Calculated properties

Task: estimate the r2SCAN+rVV10 result for the band of the N-H stretch of hydrogen-bonded NH bonded to two Si (one mode per cell) at the reacting site after the step N-HfCl3* + NH3 → N-HfCl2(NH2)* + HCl (earlier: HfCl4 binds at N-H and loses Cl as HCl) on β-Si3N4(0001) with 6.0 NH2 and 6.0 NH per nm² (1.5 nm² cell) (remark: the product may have lower forms).
Answer: mean length of the stretching bonds 1.034 Å, Cartesian force constant between the bond's two atoms (along the bond) 32.3 eV/Å² and hydrogen-bond length from H to N 1.82 Å

Q: What does PBEsol give for wurtzite GaN co-doped with Ca (8.33% of cation sites) and Zr (8.33% of cation sites) (unstressed, disorder represented by a single Ga40Ca4Zr4N48 quasirandom cell) (remark: the same calculation in r2SCAN+rVV10 missed its lab check)?
A: The optical permittivity perpendicular to c is 6.26 and the optical permittivity along c is 6.46.

Q: What does rev-vdW-DF2 give for the band of the Ge-Cl stretch of Cl bonded to Ge (one mode per cell) at the reacting site after the step Ge-H* + HfCl4 → Ge-Cl* + HfHCl3 on Ge(100)-(2×1), with one H on each dimer atom (1.3 nm² cell) (remark: the product may have lower forms)?
A: The mean length of the stretching bonds is 2.215 Å.

Task: estimate the r2SCAN result for substitutional As on the Si site next to a C-on-Si antisite defect (As_Si–C_Si) in 4H-carborundum (4H polytype, charge +1, C1 symmetry, local vibrational mode: the 6th highest of 6 found about its light atoms, mainly a stretch of C-C, in a phonon gap) (remark: its lab check passed, but had no case like this; the defect has a further local mode, which wasn't calculated).
Answer: harmonic wavenumber 674 cm-1, harmonic wavenumber (¹³C in place of ¹²C at the defect's C) 670 cm-1 and harmonic wavenumber (¹³C in place of ¹²C at a C 1.68 Å from the defect's C) 662 cm-1

Task: estimate the HSE06 result for substitutional Ti on the Ge site (Ti_Ge) in rutile germanium(IV) oxide (overall spin moment 0 μB when the defect charge is 0, 1 μB when it is -1) (remark: such barriers missed their lab check, and real ones can be far lower).
Answer: classical capture barrier from the configuration-coordinate curves (electron capture at charge 0) 0.12 eV, Marcus capture barrier (electron capture at charge 0) 0.12 eV, classical capture barrier from the configuration-coordinate curves (hole capture at charge -1) 2.18 eV and Marcus capture barrier (hole capture at charge -1) 2.18 eV

Q: What does optB88-vdW//r2SCAN+rVV10 give for the reaction C4H10N* → C4H9* + HN* at a full inhibitor layer of butylamine (bound by BuNH2 → C4H10N* + ½ H2; 6.1 per nm²) on bare W(110) slab (cell footprint 1.48 nm²) (remark: r2SCAN+rVV10 missed its lab check on layers' densities and losses)?
A: The activation barrier is 1.40 eV.

Q: What does rev-vdW-DF2 give for the reaction RhCl(PF3)2(g) + 1/2 H2O2(g) → Rh(s) + 2 PF3(g) + 1/2 O2(g) + HCl(g) (remark: this method missed its lab check, putting depositions too far uphill)?
A: The electronic reaction energy is 0.59 eV, the reaction free energy with each gas at 1 bar (200 °C) is -0.95 eV, the reaction free energy with each gas at 1 bar (300 °C) is -1.23 eV and the reaction free energy with each gas at 1 bar (400 °C) is -1.50 eV.

Q: What does r2SCAN+rVV10 give for the etch step (*O)3SiBr + HF(g) → (*O)2SiBrF + *OH (HF breaking the Si-O back bond) on OH-terminated SiO2(101) (α-cristobalite, single silanols, 4.9 OH nm⁻²) (computational cell spanning 1.63 nm² in the surface plane) (remark: this method missed its lab check on barriers)?
A: The activation barrier (from the adsorbed state) is 1.58 eV, the transition-state energy (relative to the separated reactants) is 0.94 eV, the reverse barrier is 0.34 eV and the overall barrier (largest rise from any state to a later one) is 1.58 eV.

Task: estimate the r2SCAN result for a vacancy of Si in Si2N2O in Cmc21 (charge 0, atom: Si with 1 O at 1.65 Å, 2 N at 1.74 to 1.78 Å and 1 Si at 2.49 Å, 1.5 Å from the defect) (remark: the vacancy's electrons may be shared out unevenly).
Answer: Bader charge of Si (ground state) 2.34 e and change in the Bader charge of Si (from the perfect crystal) -0.79 e

Q: What does r2SCAN-D4//ωB97X-D3(BJ) give for gaseous SiI(NMe2)3 (name: tris(dimethylamino)iodosilane) (remark: not checked against measurements)?
A: The vertical ionization energy is 7.46 eV and the adiabatic ionization energy is 7.14 eV.

Task: estimate the HSE06 on r2SCAN geometries result for an O atom (bonded to 2 Ga and 1 Zn at 1.91 to 1.95 Å) in amorphous In-Ga-Zn oxide (In:Ga:Zn = 1:1:2) (defect-free, quenched sample 6) (remark: such values missed their lab check; a learned potential made the glass).
Answer: quadrupole coupling C_Q of ¹⁷O 4.72 MHz

Q: What does ωB97M-V without VV10//ωB97X-D3(BJ) give for gaseous SiEtF3 (name: ethyltrifluorosilane) (remark: not checked against measurements)?
A: The mean static electronic polarizability is 7.06 Å³.